Within r2SCAN+U, SrTi2Nb2O6 (space group P4/mmm) is found to have a B0 of 195 GPa. Na2Ag2Zn15 (space group R-3m) was studied in r2SCAN meta-GGA, where its B0 equals 74 GPa. Within an estimate of Ce³⁺'s light (r2SCAN+U ΔSCF and a learned potential's force constants, scaled to measurement), Lu2Si2O7 (space group P43212) is found to have an estimated Ce³⁺ 5d→4f emission energy of 3.04 eV. Co3Pt7 (space group C2/m) was studied in r2SCAN meta-GGA, where its shear modulus of elasticity equals 96 GPa and its modulus of elasticity equals 255 GPa. The (10-14) surface of Pb2TeSe (space group R-3m) was studied in r2SCAN meta-GGA, where its ionization potential equals 4.7 eV. Within r2SCAN+rVV10, the (021) surface of CaInI3 (space group Cmcm) is found to have a surface energy of 0.2 J m⁻². Within NEVPT2, HgZn2S3 (space group Fdd2) is found to have a position of the ⁴A_2(⁴F) → ⁴T_1(⁴F) band of Co²⁺ of 0.797 eV and a Co²⁺ ⁴A_2 → ⁴T_1(P) transition energy of 2.33 eV. The (10-13) surface of ScVB4 (space group P6/mmm) was studied in r2SCAN meta-GGA, where its surface energy equals 3.1 J m⁻². the ordered MgSe0.8S0.2 (105) surface (space group Immm) was studied in r2SCAN+rVV10, where its CBM depth below vacuum (semi-local functional) equals 2.72 eV and its VBM depth below vacuum (semi-local functional) equals 5.21 eV. the Ti2CoNi (110) surface (space group P4/mmm) was studied in r2SCAN meta-GGA, where its DFT-r2SCAN adsorption energy of atomic hydrogen equals -0.92 eV, its DFT-r2SCAN adsorption energy of atomic oxygen equals -2.76 eV and its r2SCAN adsorption energy of H relative to that of O equals 1.83 eV. An arsenic interstitial (As_i) in Ga2SiTe (space group I-42d) was studied in r2SCAN+rVV10, where its volume occupied by a single inserted As atom equals 25.0 Å^3 and its Δμ_tot of the cell upon incorporation of a single As atom equals 1 μ_B. Within r2SCAN meta-GGA, Ba16Cu15GaO24 (space group Cm) is found to have a B0 of 49 GPa. Within r2SCAN meta-GGA, CsCuMnF6 (space group C2/c) is found to have a max. atomic moment of 3.17 μ_B, a saturation magnetic polarisation Js of 0.00 T and a FM stabilisation energy against the most favourable competing order of -42 meV per magnetic atom. Within r2SCAN+rVV10, GdIrCu (space group Imma) is found to have a shear modulus of elasticity of 55 GPa and a modulus of elasticity of 148 GPa. Within r2SCANh, Zr4WMo7O32 (space group P1) is found to have a theoretical SOC-corrected band gap of 4.23 eV, a calculated density of 5.04 g cm⁻³ and a signed distance to the hull of all other phases (positive above) of 4 meV atom⁻¹. Within r2SCAN+rVV10, the V2C (01-13) surface (space group P-3m1) is found to have a surface energy of 3.4 J m⁻². the Sr2SiS4 (10-1) surface (space group P21/m) was studied in r2SCAN meta-GGA, where its surface energy equals 0.3 J m⁻². Gd2Zn (space group I4/mmm) was studied in r2SCAN meta-GGA, where its formation enthalpy equals -0.2 eV per atom. AgCdGaSe3 (space group I-42d) was studied in HSE06 hybrid DFT, where its mean atomic volume equals 26 Å³/atom. Cs2NiAs2 (space group Cmcm) was studied in r2SCAN meta-GGA, where its mean atomic volume equals 32 Å³/atom. Within DFT (PBEsol), In2Bi (space group P63/mmc) is found to have a shear modulus of elasticity of 9 GPa and a modulus of elasticity of 25 GPa. Within r2SCAN meta-GGA, the (0001) surface of Y6RuO12 (space group R-3) is found to have a surface energy of 0.8 J m⁻². Within HSE06 hybrid DFT, TlAgGa2Al8S16 (space group I-4m2) is found to have a mean atomic volume of 24 Å³/atom. Within r2SCAN meta-GGA, CdIn2GeAs4 (space group I-42m) is found to have a calculated density of 5.52 g cm⁻³, a signed distance to the hull of all other phases (positive above) of 6 meV atom⁻¹ and a cohesive energy of 2.91 eV per atom. Within r2SCAN meta-GGA, InPF6 (space group R-3m) is found to have a theoretical electronic band gap of 4.9 eV. InRuO4 (space group I41md) was studied in HSE06 hybrid DFT, where its theoretical electronic band gap equals 1.8 eV. Within revTPSS, CrAl6 (space group Cmcm) is found to have a formation enthalpy of 0.0 eV per atom. NdAlGe (space group I41md) was studied in r2SCAN meta-GGA, where its B0 equals 83 GPa. corundum-type Ti2O3 (space group R-3c) was studied in r2SCAN meta-GGA, where its calculated density equals 4.63 g cm⁻³, its signed distance to the hull of all other phases (positive above) equals -21 meV atom⁻¹, its cohesive energy equals 6.74 eV per atom and its DOS at EF equals 0.22 per eV per atom. Experiment gives it a density of 4486 kg/m³ (corundum, calculated density) and a cohesive energy of 6.7 eV per atom (heat of atomization of crystalline solid). the Li2HgSiSe4 (101) surface (space group I-42m) was studied in r2SCAN+rVV10 (remark: perhaps lowered by a distortion), where its surface energy equals 0.6 J m⁻². Within r2SCAN meta-GGA, the CaNi2P2 (105) surface (space group I4/mmm) (spin polarization neglected) is found to have a surface energy of 1.1 J m⁻². Within HSE06 hybrid DFT, InGaAsP (space group R3m) is found to have a theoretical minimum vertical gap between the valence and conduction bands of 1.12 eV and a theoretical SOC-corrected band gap of 1.04 eV.